- F-covered α-cristobalite SiO2(101) (F coverage = 4.9 nm⁻²), C atom (in C9H17N2Zr; bonded to 3 H and N; one of 4 alike) of reacted ZrCp(NMe2)3 (split into C9H17FN2Zr (with F from the slab, with no bond to the surface) and C2H6N (on Si)), surface coverage 0.61 nm⁻²: r2SCAN on r2SCAN+rVV10 geometries (remark: other products may be lower) net Bader charge of the carbon atom in the ground state 0.47 e, QTAIM charge of C in the presence of the core hole, including the hole's charge -0.72 e, increase in the adsorbate's Bader electron population with the core hole (an overestimate of the charge transfer) 0.06, max–min spread in initial-state C 1s chemical shifts among like atoms 0.35 eV
- bare hexagonal La2O3(0001) surface, C atom (bonded to 3 H and N; one of 2 alike) of intact adsorbed SiMe3(NMe2), surface coverage 0.83 nm⁻²: r2SCAN on r2SCAN+rVV10 geometries (remark: a little less sure, as it converged slowly) QTAIM charge of C in the presence of the core hole, including the hole's charge -0.79 e, increase in the adsorbate's Bader electron population with the core hole (an overestimate of the charge transfer) 0.10
- clean C54 TiSi2(001) surface, C atom (in C9H17N2Zr; bonded to H, 2 C and Zr; one of 5 alike) of reacted ZrCp(NMe2)3 (split into C9H17N2Zr (on Si and Ti) and C2H6N (on Ti)), surface coverage 0.64 nm⁻²: r2SCAN on r2SCAN+rVV10 geometries (remark: the thin slab distorts; the surface is metastable, as it has a lower form; other products may be lower; a charge-transfer final state, so the main line may lie higher) QTAIM charge of C in the presence of the core hole, including the hole's charge -1.30 e, increase in the adsorbate's Bader electron population with the core hole (an overestimate of the charge transfer) 0.73
- Ru(0001), with a quarter layer of O in hcp hollows (2×2), C atom (bonded to 2 H, N and C; C-N 1.46 Å, C-C 1.53 Å; one of 3 alike) of intact adsorbed Hf(NEtMe)4, coverage 0.57 per nm²: r2SCAN on r2SCAN+rVV10 geometries net Bader charge of the carbon atom in the ground state 0.41 e, max–min spread in initial-state C 1s chemical shifts among like atoms 0.10 eV
- bare (100)-oriented germanium surface with asymmetric dimers in a primitive (2×2) pattern, C atom (in C2H6N; bonded to 3 H and N; one of 2 alike) of the adsorbed product of the step ZrCp(NMe2)3 → Zr(C5H5)(NMe2)2* + NMe2*, surface coverage 0.78 nm⁻²: r2SCAN on r2SCAN+rVV10 geometries (remark: the product may have lower forms) net Bader charge of the carbon atom in the ground state 0.37 e, QTAIM charge of C in the presence of the core hole, including the hole's charge -0.75 e, increase in the adsorbate's Bader electron population with the core hole (an overestimate of the charge transfer) 0.17, max–min spread in initial-state C 1s chemical shifts among like atoms 0.15 eV
- bare monoclinic HfO2(001), C atom (bonded to 3 H and N; C-N 1.50 Å; one of 2 alike) of intact adsorbed SiMe2(NMe2)2, coverage 0.95 per nm²: r2SCAN on r2SCAN+rVV10 geometries (remark: the surface is metastable, as it has a lower form; a bond of the surface opens) net Bader charge of the carbon atom in the ground state 0.11 e, QTAIM charge of C in the presence of the core hole, including the hole's charge -0.87 e, increase in the adsorbate's Bader electron population with the core hole (an overestimate of the charge transfer) 0.13, max–min spread in initial-state C 1s chemical shifts among like atoms 0.09 eV
- unpassivated Si(111) surface in the 2×2 adatom–rest-atom structure, C atom (in CO; bonded to O, and to 2 Si of the surface) of reacted CO (inserted into a surface Si-Si bond), surface coverage 0.65 nm⁻²: r2SCAN on r2SCAN+rVV10 geometries (remark: the real surface's full reconstruction is left out; other products may be lower; less sure, as electrons probably drifted into a level that the hole pulls down) QTAIM charge of C in the presence of the core hole, including the hole's charge -0.48 e, increase in the adsorbate's Bader electron population with the core hole (an overestimate of the charge transfer) 0.86
- bare monoclinic ZrO2(-111), C atom (bonded to 2 H, N and C; one of 3 alike) of intact adsorbed Zr(NEtMe)4, coverage 0.75 per nm²: r2SCAN on r2SCAN+rVV10 geometries net Bader charge of the carbon atom in the ground state 0.39 e, QTAIM charge of C in the presence of the core hole, including the hole's charge -0.73 e, increase in the adsorbate's Bader electron population with the core hole (an overestimate of the charge transfer) 0.15, max–min spread in initial-state C 1s chemical shifts among like atoms 0.13 eV